| crystal | symmetry | system | functional | remark | result |
|---|---|---|---|---|---|
| B₄PAs₂Sb | No. 160 | - | GFN1-xTB (tight binding) | - | transverse speed of sound in a polycrystal 4.654 km/s; elastic Debye temperature 640.2 K |
| Nb-Ru-Al compound NbRuAl | No. 187 | - | DFT-r2SCAN | - | formation energy -0.32 eV per atom |
| vanadium nitride (V₃N) | No. 182 | with the lattice vectors of Fe₃N | DFT-r2SCAN | - | mean distance to the nearest neighbour 1.901 Å; mean distance from the V site to its 2 nearest neighbours 1.901 Å |
| In₂S₂Te | No. 109 | - | r2SCAN+D3(BJ) | - | calculated band gap 2.05 eV |
| hafnium telluride (HfTe) | No. 109 | - | SOGGA11 | - | lowest optical phonon at the zone centre (negative if imaginary) 88.20 cm⁻¹ |
| zirconium molybdenum silicide (ZrMo₂Si₆) | No. 21 | - | DFT-PBEsol | - | formation energy -0.57 eV per atom |
| brownmillerite-type Sr₂In₂O₅ | - | +1% strain applied along the [001] axis | DFT-r2SCAN | - | lowest optical phonon at the zone centre (negative if imaginary) 75.59 cm⁻¹; mean electronic relative permittivity 3.864; long-wavelength refractive index (mean over directions) 1.966 |
| scandium indium nitride (ScInN₂) | No. 10 | - | DFT-r2SCAN | - | mean electron effective mass 0.48 electron masses |
| MgCd2As2 | P-3m1 | - | r2SCAN+rVV10 | doubtful | mean electron effective mass 0.04 electron masses |
| Sr-Hg-Mg compound SrHg₂Mg₂ | No. 139 | - | PBEsol+D3(BJ) | doubtful: it includes the strain energy of another functional's geometry | formation energy -0.41 eV per atom |
| PuCl3 | P63/m | +4.5% biaxial strain in the (0001) plane | PBEsol+SOC | doubtful | density of states within about 0.2 eV of the Fermi level 2.054 states/eV per atom |
| La₃O₂S | No. 164 | with the lattice vectors of La₃N₂S | DFT-PBEsol | - | resistivity at 300 K 29.9 μΩ cm |
| Ba₃SrN₄Br₂ | No. 1 | with the lattice vectors of Ba₃SrN₄I₂ | DFT-HSE06 | - | calculated band gap 0.00 eV |
| Sr-Sc-In-Ga compound Sr₄Sc₄In₃Ga | No. 107 | -1% strain applied along the [110] axis | DFT-PBEsol | - | density of states within about 0.4 eV of the Fermi level 0.789 states/eV per atom; energy relative to the unstrained cell 0.553 meV/atom; uniaxial stress, positive in tension -0.392 GPa |
| PbGe5 | P3m1 | - | DFT (LDA) | without LO-TO splitting | highest zone-center phonon frequency 275 cm⁻¹ |
| niobium zirconium nitride (NbZrN) | No. 129 | - | SevenNet-l3i5 (machine-learned potential) | without LO-TO splitting | highest zone-center phonon frequency 534 cm⁻¹ |